## amorphous InGaZnO₄, In atom (bonded to 6 O; 3.59 Å from the defect) at an O vacancy (charge +2; the missing O was bonded to 1 In, 1 Ga and 2 Zn; nearest metals Zn at 2.2 Å, Zn at 2.4 Å, In at 2.4 Å, Ga at 3.0 Å and In at 3.6 Å)
r²SCAN results
remark: such values missed their lab check, which had only other elements; a learned potential made the glass; includes a lasting rearrangement of the glass
quadrupole coupling C_Q of ¹¹⁵In: -237 MHz
field-gradient asymmetry η: 0.47